First-principles data

ScZr2Ni2 intermetallic (C2/m) by r2SCAN -> shear modulus 34 GPa, Young's modulus 92 GPa
Mg2Ge3O8 (C2/m) by r2SCAN -> shear modulus 65 GPa, Young's modulus 171 GPa
Ti8V15O52(AsO4) (R3) by r2SCAN -> shear modulus 38 GPa, Young's modulus 70 GPa
Ba2PdO3 (barium palladium oxide) (Immm) by r2SCAN -> shear modulus 47 GPa, Young's modulus 122 GPa
Bi2Ge2S5 (P-3m1) by r2SCAN+rVV10 -> shear modulus 27 GPa, Young's modulus 67 GPa
Y3Te2Se (C2/m) by PBEsol -> shear modulus 30 GPa, Young's modulus 79 GPa
BaAgSF (P4/nmm) by r2SCAN+rVV10 -> shear modulus 28 GPa, Young's modulus 74 GPa
Pb4Sn11TaTe16 (lead tin tantalum telluride) (Cm) by r2SCAN+rVV10 -> shear modulus 21 GPa, Young's modulus 52 GPa
Ti5Nb2Mo5 intermetallic (C2/m) by r2SCAN -> shear modulus 53 GPa, Young's modulus 146 GPa
cesium tetrachloroferrate(III) (Pnma) by r2SCAN+U+rVV10 -> shear modulus 4 GPa, Young's modulus 10 GPa
LaV47N24 (Cm) by r2SCAN -> shear modulus 137 GPa, Young's modulus 352 GPa
TiGaGe (Cmcm) by r2SCAN -> shear modulus 78 GPa, Young's modulus 192 GPa
Ho8Cr7O28(PO4) (I222) by r2SCAN+U -> shear modulus 55 GPa, Young's modulus 147 GPa
AgMgCdInTe4 (I-4) by r2SCAN+rVV10 -> shear modulus 13 GPa, Young's modulus 36 GPa
Pd12Cu6Sn intermetallic (R-3) by r2SCAN -> shear modulus 47 GPa, Young's modulus 130 GPa
Sr3Ni2In3 (C2/m) by r2SCAN -> shear modulus 20 GPa, Young's modulus 52 GPa
NiAs-type cobalt monoantimonide by r2SCAN -> shear modulus 76 GPa, Young's modulus 185 GPa
Sr6TaO8 (strontium tantalum oxide) (Fm-3m) by r2SCAN -> shear modulus 51 GPa, Young's modulus 128 GPa
BiCu4Al7O16 (P2/m) by r2SCAN+U -> shear modulus 84 GPa, Young's modulus 219 GPa
AgPtAsS2 (Cmc2_1) by r2SCAN -> shear modulus 25 GPa, Young's modulus 69 GPa
MnNiSi2 (manganese nickel silicide) (P2_1) by r2SCAN -> shear modulus 110 GPa, Young's modulus 276 GPa
ordered Mg0.2Cd0.8S (I-4m2) by r2SCAN+rVV10 -> shear modulus 17 GPa, Young's modulus 46 GPa
Tm3Al4 intermetallic (Cmcm) by r2SCAN -> shear modulus 33 GPa, Young's modulus 86 GPa
Ba8HgNi7F32 (barium mercury nickel fluoride) (P1) by r2SCAN+U -> shear modulus 26 GPa, Young's modulus 68 GPa